Calculated properties

r2SCAN+U run on tetragonal Mn4TiO6 (space group #82) finished: density = 4.06 g/cm³, energy above competing phases = 179 meV/atom
r²SCAN run on rhombohedral Ba2BiNbO6 (space group #148) finished: formation energy = -2.69 eV per atom